Q: What does transition-state theory on optB88-vdW//r2SCAN+rVV10 give for the reaction PhPO3H2 → C6H6O3P* + H* (by C-H scission; PhPO3H2 = phenylphosphonic acid) on clean Mo(110) (1.12 nm² cell, gas at 10 Pa) (remark: r2SCAN+rVV10 missed its lab check on sticking probabilities; with estimated vibrations)?
A: The log10 of the first-order rate constant for reaction of the adsorbed species, in s⁻¹, at 250 °C is 5.8.

Task: estimate the r2SCAN result for the tetragonal (P42/nmc) phase of Hf₀.₅Zr₀.₅O₂ doped with Ga on 6.25% of cation sites, with 1.56% of the O sites vacant for charge compensation (clamped to the polar phase's (111) plane at +2% biaxial strain, in its own lowest orientation, one quasi-random Hf15Zr15Ga2O63 cell) (remark: not checked against measurements; the tetragonal cell is distorted, and is tetragonal only on average).
Answer: shortest lattice parameter of the pseudocubic cell 5.091 Å, intermediate pseudocubic lattice constant 5.098 Å and longest pseudocubic lattice parameter 5.248 Å

Task: estimate the HSE06 (partly with r2SCAN force constants) + T-matrix and Boltzmann transport result for Al on Ga's site in wurtzite GaN [P63mc] (neutral, 1e20 defects/cm³) (remark: the same calculation in r2SCAN missed its lab check).
Answer: lattice thermal conductivity perpendicular to the c axis at 300 K 181 W/mK and lattice contribution to the thermal conductivity in the c direction at 300 K 171 W/mK

Q: What does r2SCAN+rVV10//rev-vdW-DF2 give for the reaction HfCl4* + Si* → HfCl3* + SiCl* on Si-terminated HfSi(210) (axes b < c < a) (remark: the same calculation in rev-vdW-DF2 missed its lab check; the barrier may be too low, as DFT didn't follow the whole path)?
A: The ETS − EIS, with the reactants adsorbed separately as the initial state is 1.63 eV.

Task: estimate the rev-vdW-DF2 result for SiH2(NEt2)2 adsorbed on bare Ir(111) (coverage 0.63 per nm², intact) (remark: the same calculation in r2SCAN+rVV10 missed its lab check; at best metastable, as a reacted form is lower in r2SCAN+rVV10).
Answer: electronic adsorption energy ΔE_ads, exothermic negative -1.35 eV

Task: estimate the rev-vdW-DF2 result for OH adsorbate on the silicon-terminated (112) face of tetragonal-phase WSi₂.
Answer: d_min(O–Si), adsorbate O to surface Si 1.67 Å and internal O-H bond length of the adsorbate 0.97 Å

Q: What does transition-state theory on r2SCAN+rVV10 give for the reaction O-H* + Ru(EtCp)(dmpd) → O-Ru(EtCp)* + Hdmpd (Ru(EtCp)(dmpd) = (2,4-dimethylpentadienyl)(ethylcyclopentadienyl)ruthenium) at a full inhibitor layer of bis(dimethylamino)dimethylsilane (bound by SiMe2(NMe2)2 + H* → SiC4H12N* + C2H7N; 0.7 per nm²) on methylated a-SiO₂ representing SiOCH, with surface densities of 2.8 nm⁻² for Si-CH₃ and 1.4 nm⁻² for OH (1.45 nm² cell, gas at 10 Pa) (remark: not checked against measurements; one patch of a glass that a learned potential made; the slab may have a lower form; with estimated vibrations)?
A: The Ea for desorption of the gaseous product (Arrhenius, 250 °C) is 1.56 eV, the log10 A (s⁻¹) for desorption of the gaseous product at 250 °C is 19.7 and the common logarithm of k_des in s⁻¹ for the volatile product at 250 °C is 4.7.

Q: What does harmonic transition-state theory on rev-vdW-DF2 give for the reaction Al(hfac)(CH3)2* → Al(hfac)(CH3)* + CH3* on Rh(111) (hfac: hexafluoroacetylacetonate) (remark: this method missed its lab check on barriers; the barrier may be far too high, as the path may not begin at the reactant's lowest pose; the path may not begin at the reactant's pose)?
A: The log₁₀(k_−1/s⁻¹), reverse step, per site with θ = 1 for each reacting adsorbate, T = 300 °C is 4.9 and the base-10 logarithm of the reactive sticking coefficient at 300 °C is 0.0.

Q: What does r2SCAN give for an O vacancy with 2 La in place of Hf and Zr beside it near the interface of orthorhombic Hf0.5Zr0.5O2(100) on amorphous SiO2 (0.3 Å into the orthorhombic Hf0.5Zr0.5O2 from interface 1) (remark: one site in one model; the same calculation in HSE06 missed its lab check)?
A: The (0/-2) charge transition level above the VBM of orthorhombic Hf₀.₅Zr₀.₅O₂ is 4.02 eV.

Q: What does r2SCAN give for the v_O–B_Mg center in magnesium monoxide (in its lowest form at each charge) (remark: not checked against measurements)?
A: The min eig(Pij), elastic dipole tensor, q = +3, EF − E_VBM = 0 (positive for expansion) is 6.2 eV, the median eigenvalue of Pij for q = +3 and EF = Ev (positive = lattice expansion) is 10.8 eV and the largest eigenvalue of the defect force-dipole tensor at charge +3, with the Fermi level at the valence band edge (positive when the defect expands the lattice) is 15.6 eV.

Task: estimate the HSE06 ΔSCF on r2SCAN+rVV10 geometries result for a Cl atom (bonded to S; one of 2 alike) of gaseous thionyl chloride (SOCl2) (isolated molecule).
Answer: Cl 2p3/2 core ionization energy (vacuum-level reference, calibrated using one measured peak) 206.45 eV and Cl 2p3/2 BE shift (reference: Cl attached to H in HCl vapor) -0.94 eV

Task: estimate the rev-vdW-DF2//r2SCAN+rVV10 result for the etch reaction YF3(s) + HCl(g) → YF2Cl(g) + HF(g) of bulk YF3 [Pnma] (remark: only r2SCAN+rVV10 has a lab check's verdict).
Answer: total reaction energy per atom removed 4.19 eV

Q: What does HSE06 give for Ge on In's site beside a vacancy of Se in free-standing monolayer InSe (remark: such sites, shapes and spins missed their lab check)?
A: The total magnetic moment (spin only) in charge state 0 is 1 μ_B, the separation between the Ge atom and its closest neighbour, Se, for q = 0 is 2.50 Å, the q_Bader(Ge), charge state 0 is 0.32 e, the total magnetic moment (spin only) in charge state -1 is 0.0 μ_B, the separation between the Ge atom and its closest neighbour, Se, for q = -1 is 2.52 Å and the q_Bader(Ge), charge state -1 is 0.35 e.

Q: What does PBEsol ΔSCF on r2SCAN+rVV10 geometries give for a C atom (in C5H3F6O2; bonded to 3 F and C; one of 2 alike) of reacted hexafluoroacetylacetone (enol) (turned into C5H3F6O2 (with H from the slab, on Si)) on Si(111) surface with each outermost Si atom capped by one H atom (coverage 0.87 per nm²) (remark: not checked against measurements; other products may be lower; less sure, as electrons probably drifted into a level that the hole pulls down)?
A: The C 1s core-electron binding energy shift (ΔCEBE) relative to isolated Hhfac (C attached to 3 F and C, bonds to non-H atoms of 1.34, 1.34, 1.34 and 1.52 Å) is -2.06 eV.

Q: What does r2SCAN+rVV10 give for monoclinic HfO₂, space group P21/c, doped with lanthanum (12.5% of cation sites) and containing 3.12% compensating oxygen vacancies (clamped to the polar phase's (111) plane at +2% biaxial strain, in its own lowest orientation, one quasi-random Hf28La4O62 cell) (remark: not checked against measurements)?
A: The mean static k value at fixed strain is 19.7, the static relative permittivity perpendicular to the film plane, strain held fixed, long axis inclined about 55° and twofold axis about 55° to the normal, the normal within the obtuse monoclinic angle is 20.1, the tr(ε∞)/3 is 4.63, the lowest principal clamped static permittivity ε^S is 17.6, the middle principal static relative permittivity at fixed strain is 19.9 and the highest principal component of the static clamped-strain permittivity is 21.7.

Task: estimate the r2SCAN+rVV10 result for the band of the O-H stretch of hydrogen-bonded OH bonded to two Hf (one mode per cell) at the reacting site after the step O-H* + SiMe3Cl → O-SiMe3* + HCl on OH-covered monoclinic HfO₂(1̄11) (2.3 terminal OH nm⁻², 2.3 bridging OH nm⁻²) (1.3 nm² cell) (remark: such values missed their lab check in r2SCAN+rVV10; the product may have lower forms).
Answer: harmonic vibrational frequency 3456 cm-1 and harmonic wavenumber with deuterium substituted for hydrogen 2517 cm-1